DD-PBE0 on HSE06 geometries gives a defect pair of a vacancy on the nitrogen sublattice and a sulfur atom occupying a nitrogen lattice site (V$_\text{N}$–S$_\text{N}$) in aluminum nitride (charge -1, spin 1/2, about C1 symmetry, nucleus: N with 4 Al at 1.86 to 1.97 Å, 1.97 Å from the atom with the most spin) an isotropic ¹⁴N hyperfine coupling a of 30.2 MHz, an axial ¹⁴N hyperfine coupling b (A∥ = a + 2b) of 2.44 MHz, a quadrupole coupling eQVzz/h of ¹⁴N of -0.26 MHz and a net spin on the atom (in its Voronoi cell) of 0.061 electrons.
HSE06 gives C on B's site next to N on B's site in h-BN (space group P63/mmc) (at the measured lattice, charge 0, spin 1/2, about C1 symmetry, nucleus: N with 1 N at 1.40 Å and 2 B at 1.43 to 1.47 Å, 1.4 Å from the atom with the most spin) an isotropic ¹⁴N hyperfine coupling a of -3.53 MHz, an axial ¹⁴N hyperfine coupling b (A∥ = a + 2b) of 2.60 MHz, a quadrupole coupling eQVzz/h of ¹⁴N of 3.76 MHz, a field-gradient asymmetry η of 0.41, a net spin on the atom (in its Voronoi cell) of 0.043 electrons and a net s spin on the atom (in its PAW sphere) of -0.001 electrons.
r2SCAN on HSE06 geometries gives a defect pair of a zinc atom occupying a gallium lattice site and an iron atom occupying a gallium lattice site (Zn$_\text{Ga}$–Fe$_\text{Ga}$) in gallium nitride (charge -1, spin 5/2, about Cs symmetry, nucleus: N with 2 Ga at 1.91 Å, 1 Fe at 1.92 Å and 1 Zn at 2.03 Å, 1.92 Å from the atom with the most spin) (remark: in a test radical the isotropic part was over 25% off the all-electron value) an isotropic ¹⁴N hyperfine coupling a of 6.82 MHz and an axial ¹⁴N hyperfine coupling b (A∥ = a + 2b) of 0.91 MHz.
r2SCAN on HSE06 geometries gives a vanadium atom occupying a silicon lattice site in disilicon dinitride oxide (space group Cmc2$_1$) (charge -1, spin 1, about C1 symmetry, nucleus: N with 2 Si at 1.67 Å and 1 V at 1.95 Å, 1.95 Å from the atom with the most spin) (remark: in a test radical the isotropic part was over 25% off the all-electron value) an isotropic ¹⁴N hyperfine coupling a of -3.10 MHz and an axial ¹⁴N hyperfine coupling b (A∥ = a + 2b) of 0.18 MHz.
HSE06 gives Ca on Y's site next to N on O's site in cubic Y2O3 (space group Ia-3) (charge +1, spin 1/2, on the Y site with 6 O at a mean 2.28 Å, about C1 symmetry, nucleus: N with 1 O at 1.39 Å, 1 Ca at 2.36 Å and 2 Y at 2.45 to 2.61 Å, part of the defect and with the most spin) an isotropic ¹⁴N hyperfine coupling a of 23.4 MHz, an axial ¹⁴N hyperfine coupling b (A∥ = a + 2b) of 35.0 MHz, a quadrupole coupling eQVzz/h of ¹⁴N of -7.56 MHz, a field-gradient asymmetry η of 0.41, a net spin on the atom (in its Voronoi cell) of 0.714 electrons and a net s spin on the atom (in its PAW sphere) of 0.017 electrons.
PBEsol on HSE06 geometries predicts that a mercury atom occupying a silicon lattice site (Hg$_\text{Si}$) in beta-silicon nitride (charge 0, spin 1, about Cs symmetry, nucleus: N with 2 Si at 1.71 Å and 1 Hg at 2.16 Å, 3.15 Å from the atom with the most spin) has an isotropic ¹⁴N hyperfine coupling a of 5.03 MHz, an axial ¹⁴N hyperfine coupling b (A∥ = a + 2b) of 9.05 MHz, a quadrupole coupling eQVzz/h of ¹⁴N of 2.90 MHz and a net spin on the atom (in its Voronoi cell) of 0.359 electrons.